DFT results

Formula; System; Theory; Average distance between the defect Al and its 4 neighbouring O atoms in a supercell of 70 lattice sites sampled at a single k-point [Å]; Length of the shortest F–La bond at the defect center in a supercell of 70 lattice sites with single-k-point sampling [Å]
hexagonal La2O3; Al–F complex (Al_La–F_O), +1 charge state, 6-fold coordinated O site, Cs symmetry; RPBE at r2SCAN's lattice; 1.814; 2.601